[r²SCAN+SOC] SrSn4 (Cmcm), (110) surface, 9.1 Å film: vacuum work function = 3.28 eV
[GAM] PtVSe4, tungsten dopant on a vanadium site (W(V)) in a sheet, sublattice concentration 1/6 (remark: doubtful): vacuum work function = 4.61 eV
[r2SCAN meta-GGA] Ni2Co(0001) surface (P-3m1), 6.0 Å thin film: vacuum work function = 4.70 eV
[DFT (PBEsol)] TiNiSi-type SnPdLa(001) surface, 7.9 Å thin film: vacuum work function = 3.03 eV
[WC] Zr2ZnIn (Pmmm), (110) surface, 7.4 Å film: vacuum work function = 3.84 eV
[DFT (PBEsol)] Y2HfN3 (P-3m1), (10-10) surface, 8.6 Å film: vacuum work function = 3.26 eV
[DFT-LDA] LaCoPdP2 (P4/nmm), (110) surface, 8.2 Å film: vacuum work function = 4.23 eV
[HSE06 hybrid DFT] Ru5NbTi4(110) surface (P4/mmm), 4.3 Å thin film: vacuum work function = 4.42 eV
[LDA+SOC] Co2Zr2Sc3, (001) surface slab, approximately 15 Å thick, indexed in the ordered unit cell, with Y on the outermost Sc sites: vacuum work function = 2.80 eV
[r²SCAN+rVV10] NiTa(001) surface (P4/nmm), 11.5 Å thin film: vacuum work function = 4.68 eV
[HSEsol] InCu3Ag(001) surface (P-1), 12.1 Å thin film: vacuum work function = 4.34 eV
[r2SCAN meta-GGA] Ru2Ta(001) surface (I4_1/amd), 12.0 Å thin film: vacuum work function = 4.88 eV
[optB88-vdW] InAuMgCa, (110) surface slab, approximately 12 Å thick, indexed in the ordered unit cell, with Al on the outermost In sites: vacuum work function = 4.09 eV
[r2SCAN meta-GGA] YB4 (yttrium tetraboride) (P4/mbm), (101)-oriented surface, 3.5 Å thin film: vacuum work function = 4.05 eV [measured: YB4 (phase not stated): work function = 3.45 eV (1890 K, effective work function, approximate, thermionic emission)]
[GAM] Fe2Co2Ge, (0001) film, about 12 Å thick (on the ordered crystal's own axes), with Mn for the outermost Fe: vacuum work function = 3.61 eV
[HSE06 hybrid DFT] Pt2HfSi2(100) surface (I4/mmm), 7.9 Å thin film: vacuum work function = 4.80 eV
[r2SCAN meta-GGA] Pt4Ca3Si2(010) surface (C2/m), 4.2 Å thin film: vacuum work function = 3.38 eV
[GAM] Ru2BaGe2(010) surface (Fddd), 7.9 Å thin film: vacuum work function = 3.62 eV
[HISS] Zn6RuCa2(0001) surface (P-3m1), 17.4 Å thin film: vacuum work function = 3.62 eV
[DFT (PBEsol)] In6NiMgSr2(10-10) surface (P-3m1), 17.9 Å thin film: vacuum work function = 3.52 eV
[DFT (PBEsol)] In2ZnMg6(10-10) surface (P-62m), 14.0 Å thin film: vacuum work function = 3.94 eV
[r²SCAN+SOC] InZr2Mg(100) surface (I4/mmm), 4.4 Å thin film: vacuum work function = 3.54 eV
[DFT (PBEsol)] ZnCaP(110) surface (C2/m), 14.9 Å thin film: vacuum work function = 3.73 eV
[DFT (PBEsol)] Ag2Te3 (Immm), (010) surface, 4.3 Å film: vacuum work function = 4.16 eV
[N12] SnRu6Hf5(001) surface (Immm), 20.4 Å thin film: vacuum work function = 4.10 eV
[MVS] AlB2P2As(100) surface (I-4m2), 8.6 Å thin film: vacuum work function = 5.03 eV
[r²SCAN+SOC] Sc6SeS5(010) surface (C2/m), 16.5 Å thin film: vacuum work function = 2.78 eV
[DFT (PBEsol)] Mo8Ti(010) surface (C2/m), 8.8 Å thin film: vacuum work function = 4.61 eV
[DFT (PBEsol)] ZrSc2O(10-10) surface (P6_3/mmc), 13.6 Å thin film: vacuum work function = 3.05 eV
[HISS+SOC] In2ZnSc, (001) surface slab, ~7 Å slab cut parallel to the {0001} planes of the hexagonal parent structure: vacuum work function = 3.98 eV
[HSE06 hybrid DFT] AlGa2Ru3(010) surface (Cmmm), 19.0 Å thin film: vacuum work function = 4.66 eV
[HSE06 hybrid DFT] Mn3Ga2Al2, (100) film, about 8 Å thick (on the ordered crystal's own axes), with Sn for the outermost Al: vacuum work function = 4.48 eV